Computed values

Compound & Symmetry & Method & Occupation n_4d per Y atom & Centre of gravity of the occupied Y 4d states with respect to the Fermi energy [eV] & Occupation n_4s per Ga atom & Centre of gravity of the occupied Ga 4s states with respect to the Fermi energy [eV] & Occupation n_4p per Ga atom & Centre of gravity of the occupied Ga 4p states with respect to the Fermi energy [eV] \\
\hline
Ga₂SbY & P4/mmm & r²SCAN & 2.3 & -2.99 & 1.3 & -5.56 & 1.9 & -3.44 \\